DFT results

Task: estimate the SevenNet-l3i5 (machine-learned potential) result for Ni2AgSn2 (P3m1, trigonal).
Answer: lowest q = 0 optical phonon frequency ν_opt (minus sign if imaginary) 77.52 cm^-1